DFT results

Crystal & Space group & System & Method & Remark & Energy barrier E_b [eV] \\
\hline
ruthenium & P63/mmc, #194 & Ta solute–vacancy exchange jump into a neighboring Ru site, jump vector (0.33, 0.67, 0.5) in fractional coordinates, jump length 2.64 Å & DFT-r2SCAN & not checked against measurements & 1.20 \\
tantalum & Im-3m, #229 & Hf solute–vacancy exchange jump into a neighboring Ta site, jump vector (0.5, 0.5, 0.5) in fractional coordinates, jump length 2.86 Å & RPBE & not checked against measurements & 0.51 \\